Computed values

## MnSe2 (P-3m1)
PBEsol+DMFT results
largest lasting moment of a d shell in the paramagnet: 2.981 μB
largest instantaneous moment of a d shell: 3.252 μB

## L10 NiFe, [100], [001] shear strain component = +1.12%
PBEsol+DMFT results
largest lasting moment of a d shell in the paramagnet: 2.066 μB
largest instantaneous moment of a d shell: 2.495 μB

## lanthanum manganese germanide LaMnGe (P4/nmm), under uniaxial strain of -1% in the [001] direction
PBEsol+DMFT results
largest lasting moment of a d shell in the paramagnet: 2.531 μB
largest instantaneous moment of a d shell: 2.996 μB

## titanium niobium germanide Ti2Nb2Ge3 (R-3m)
PBEsol+DMFT results
largest lasting moment of a d shell in the paramagnet: 0.070 μB
largest instantaneous moment of a d shell: 1.705 μB
mass enhancement of the quasiparticles: 1.141

## W2VS3Se3 (Cm), -3% (100) biaxial strain
PBEsol+DMFT results
largest lasting moment of a d shell in the paramagnet: 0.342 μB
largest instantaneous moment of a d shell: 1.809 μB
mass enhancement of the quasiparticles: 1.223

## Ru2Co2Cu (I4mm)
PBEsol+DMFT results
largest lasting moment of a d shell in the paramagnet: 0.428 μB
largest instantaneous moment of a d shell: 1.566 μB
mass enhancement of the quasiparticles: 1.520

## orthorhombic SrCuO2
PBEsol+DMFT results
largest lasting moment of a d shell in the paramagnet: 0.928 μB
largest instantaneous moment of a d shell: 0.973 μB

## Ir12Co2Ru intermetallic (I4/m)
PBEsol+DMFT results
largest lasting moment of a d shell in the paramagnet: 0.547 μB
largest instantaneous moment of a d shell: 1.582 μB
mass enhancement of the quasiparticles: 1.255

## calcium cobalt copper boride CaCo3CuB (P6/mmm)
PBEsol+DMFT results
largest lasting moment of a d shell in the paramagnet: 0.514 μB
largest instantaneous moment of a d shell: 1.460 μB
mass enhancement of the quasiparticles: 1.938

## zirconium chromium phosphide ZrCrP (Pnma)
PBEsol+DMFT results
largest lasting moment of a d shell in the paramagnet: 1.460 μB
largest instantaneous moment of a d shell: 2.459 μB
mass enhancement of the quasiparticles: 2.684

## Sc6IrCo intermetallic (I4/mmm)
PBEsol+DMFT results
largest lasting moment of a d shell in the paramagnet: 0.624 μB
largest instantaneous moment of a d shell: 1.494 μB
mass enhancement of the quasiparticles: 1.233

## HfFeIr2 intermetallic (P4/mmm)
PBEsol+DMFT results
largest lasting moment of a d shell in the paramagnet: 1.730 μB
largest instantaneous moment of a d shell: 2.299 μB
mass enhancement of the quasiparticles: 2.926